Computed values

HSE06 with spin-orbit coupling where it matters, averaged at 300 K predicts that WMoSe4 (space group P-6m2) has a ⟨mh*⟩ (HSE06) of 0.73 m_e.
HSE06 with spin-orbit coupling where it matters, averaged at 300 K gives cubic antiperovskite Ca₃PN a ⟨mh*⟩ (HSE06) of 0.45 m_e.